r²SCAN run on rhombohedral barium niobium rhenium oxide (BaNbReO₇) in R-3, rhombohedral finished: calculated density = 5.64 g/cc, energy above the lowest-energy combination of other phases = 45 meV per atom, E_coh per atom = 6.16 eV atom⁻¹
r²SCAN+rVV10 with the RPA's correction run on 2H-WSeS, neutral missing tungsten atom finished: V_W formation energy (RPA-corrected) = 6.33 eV
r²SCAN run on tetragonal LaCu₁₅CdZn₈Ge₇S₃₂ in P-4, tetragonal finished: calculated density = 4.42 g/cc, energy above the lowest-energy combination of other phases = 41 meV per atom, E_coh per atom = 3.70 eV atom⁻¹
HSE06 run on Pb2GeO6 in Pbcn finished: calculated band gap = 0.69 eV
r²SCAN run on Mg6Sn10IrSbO30 in Cm, (130) surface finished: surface energy per unit area = 0.91 J/m2
r²SCAN run on monoclinic K₂S₂O₇ in C2/c, monoclinic finished: calculated density = 2.58 g/cc, energy above the lowest-energy combination of other phases = -61 meV per atom, E_coh per atom = 4.31 eV atom⁻¹; vs experiment: density 2.512 g/cm³ (monoclinic)
HSE06 run on Sc2O3 in Pbcn finished: calculated direct band gap = 5.47 eV; vs experiment: Sc2O3 (cubic, Ia-3): band gap 6.0 eV
r²SCANh run on Heusler Ru₂TiSi finished: V/N = 13.1 Å3/atom